First-principles data

- Al(CH3)3* → Al(CH3)2* + CH3* on Ru(0001) precovered with 13.8 Al atoms/nm², surface cell area 1.02 nm²: RPBE//rev-vdW-DF2 (remark: the surface itself rearranges) TS energy vs. gas-phase reactant 0.30 eV
- *HCOOH → *COOH + *H on Mo(110) predosed with fluorine to 7.1 atoms nm⁻², surface cell area 1.12 nm²: RPBE//rev-vdW-DF2 (remark: the barrier may be too high, as the path starts above the reactants' lowest state; the layer rearranges into a higher form than its reference, and a lower one may exist; any barrier to entering the layer is left out) TS energy vs. gas-phase reactant 0.41 eV